{"compound": "Ca3Pd4Al4", "space_group": "I-43m", "method": "r²SCAN", "number of electrons in occupied 4d states per Pd atom": 9.5, "occupied Pd 4d band centre relative to E_F [eV]": -3.42, "number of electrons in occupied 3p states per Al atom": 2.4, "occupied Al 3p band centre relative to E_F [eV]": -2.85}
{"compound": "FeNi2", "space_group": "C2/m", "method": "r²SCAN", "nearest-neighbour bond length d(Fe–Ni) [angstrom]": 2.44, "shortest Ni–Ni distance [angstrom]": 2.49}
{"compound": "C14H14Br2N6O", "space_group": "P-1", "method": "r2SCAN+rVV10", "conduction-band effective mass at 4° to the b direction [m₀]": 8.1, "electron eff. mass (11° off the (100) normal) [m₀]": 17}
{"compound": "K3NdSm2Se6", "space_group": "C2/m", "method": "r2SCAN+rVV10", "formation energy from the elements [eV per atom]": -2.04}
{"compound": "Hf2GaAl3", "space_group": "R-3m", "method": "r²SCAN", "density of states at the Fermi energy [per eV per atom]": 0.23}
{"compound": "Ca3Pd2Pt7", "space_group": "R-3m", "method": "r²SCAN", "L*": 84, "colour parameter a*": -2, "b* (CIELAB color)": 7, "chroma C*": 7}
{"compound": "MnRhZn", "space_group": "Cm", "method": "r²SCAN", "average atomic basin volume of manganese from Bader analysis [Å3]": 11.3, "average atomic basin volume of rhodium from Bader analysis [Å3]": 17.6, "average atomic basin volume of zinc from Bader analysis [Å3]": 12.4}
{"compound": "RbSbO2", "space_group": "C2/c", "method": "r²SCAN", "elastic tensor component C44 [GPa]": 15.9, "elastic tensor component C55 [GPa]": 35.7, "elastic tensor component C66 [GPa]": 12.3, "elastic tensor component C15 [GPa]": -5.4, "elastic tensor component C25 [GPa]": 1.2, "elastic tensor component C35 [GPa]": -13.1}